{"compound": "Ta18AgGe11", "space_group": "C2", "method": "r2SCAN meta-GGA", "volume [Å^3/atom]": 16.6}
{"compound": "indium germanate", "space_group": "Fd-3m", "method": "derived from a search for surface states (r2SCAN)", "semi-local surface gap normalised to the bulk value, Eg,surf/Eg,bulk [%]": 84}
{"compound": "Mn3Fe(-111)", "space_group": "P1", "method": "r2SCAN meta-GGA", "specific surface energy [J m-2]": 1.88}
{"compound": "LiNiFeO4", "space_group": "P-1", "method": "r2SCAN meta-GGA", "rigidity modulus [GPa]": 57, "modulus of elasticity in tension [GPa]": 150}
{"compound": "Pb2TeO5", "space_group": "C2/c", "method": "r2SCAN meta-GGA", "high-frequency dielectric constant ε∞ (r2SCAN)": 5.38}
{"compound": "Y8RuSi7O28", "space_group": "Cm", "method": "r2SCAN0", "volume [Å^3/atom]": 13.0}
{"compound": "Y2AuS", "space_group": "Cmcm", "method": "r2SCAN meta-GGA", "rigidity modulus [GPa]": 39, "modulus of elasticity in tension [GPa]": 103}
{"compound": "TiCrAs2(01-12)", "space_group": "P-3m1", "method": "r2SCAN meta-GGA", "specific surface energy [J m-2]": 1.19}